We ran hybrid DFT (HSE06) on Pa2KS3 (P63/mmc) and found that its calculated band gap is 0.00 eV.

We ran hybrid DFT (HSE06) on Ta2P5 (Pnma) and found that its calculated band gap is 0.00 eV.

We ran DFT (r2SCAN) on RuV2N (P63/mmc) and found that its calculated band gap is 0.00 eV.

When MgMn5Rh6 (Immm) is calculated with DFT (r2SCAN), the calculated band gap is 0.00 eV.

We ran hybrid DFT (HSE06) on C12H24N6O6S4 (P-1) and found that its calculated band gap is 4.40 eV.

When NiCa2PoO6 (P21/c) is calculated with r2SCAN+U, the calculated band gap is 1.29 eV.

We ran hybrid DFT (HSE06) on Ag2PbCl4 (C2/m) and found that its calculated band gap is 3.92 eV.

When Gd4N2Se2S (C2/m) is calculated with hybrid DFT (HSE06), the calculated band gap is 2.27 eV.